DFT results

Crystal & Case & Functional & Remark & Ground-state Bader charge of Rh [e] & Rh Bader charge (core-hole state, incl. hole charge) [e] \\
\hline
clean Rh(111) surface & surface Rh atom (bonded to H and 9 Rh; level with the adsorbate-free surface's top heavy atom; one of 6 alike) beside reacted GeH4 (split into GeH (on Rh) and 3 × H (on Rh)), surface concentration Γ = 1.01 nm⁻² & r2SCAN on r2SCAN+rVV10 geometries & other products may be lower & 0.00 & -0.12 \\